First-principles data

[binary-encounter-Bethe (BEB) theory on G0W0 levels//ωB97X-D3(BJ)] gaseous AlCl(PH3), name: chloro(phosphine)aluminium (remark: not checked against measurements): kiz (Maxwellian, Te = 2 eV) = 7.2e-16 m³/s, kiz (Maxwellian, Te = 3 eV) = 4.8e-15 m³/s, kiz (Maxwellian, Te = 5 eV) = 2.6e-14 m³/s, kiz (Maxwellian, Te = 10 eV) = 1.1e-13 m³/s
[binary-encounter-Bethe (BEB) theory on G0W0 levels//ωB97X-D3(BJ)] gaseous PdH2, name: palladium dihydride (remark: not checked against measurements; a species has a lower, rearranged form): kiz (Maxwellian, Te = 2 eV) = 2.8e-16 m³/s, kiz (Maxwellian, Te = 3 eV) = 2.1e-15 m³/s, kiz (Maxwellian, Te = 5 eV) = 1.2e-14 m³/s, kiz (Maxwellian, Te = 10 eV) = 5.6e-14 m³/s